transition-state theory on HSE06-D3(BJ)//r2SCAN+rVV10 gives the reaction O-SiH2(NMe2)* + NH3 → O-SiH2(NH2)* + HNMe2 (co-reactant's ligand exchange; following O-H* + SiH2(NMe2)2 → O-SiH2(NMe2)* + HNMe2; the grafted Si is bonded to one O of the surface) on α-cristobalite SiO2(101) with 4.9 single silanols per nm² (1.63 nm² cell) (remark: r2SCAN+rVV10 missed its lab check on barriers; a higher saddle may lie on the way) a log_10 k(300 °C) for barrier crossing by the adsorbed reactant (k in s⁻¹) of 3.6 and a log_10 k(400 °C) for barrier crossing by the adsorbed reactant (k in s⁻¹) of 4.6.
transition-state theory on rev-vdW-DF2//r2SCAN+rVV10 predicts that the etch step (*N)2SiF2 + HF(g) + H2O(g) → (*N)SiF3 + *NH + H2O(g) (HF breaking the Si-N back bond, with H2O as the proton's relay; once the site has reacted with 1 HF) on β-Si₃N₄(101̄0) slab capped with 4.5 NH₂/nm² and 4.5 NH/nm² (simulation cell of 1.32 nm²) (remark: r2SCAN+rVV10 missed its lab check on barriers; a lower path may exist) has a log10 of the forward rate constant (s⁻¹) at 25 °C, starting from the adsorbed reactant of -22.0, a log10 of the forward rate constant (s⁻¹) at 250 °C, starting from the adsorbed reactant of -7.0 and a log10 of the forward rate constant (s⁻¹) at 600 °C, starting from the adsorbed reactant of 0.9.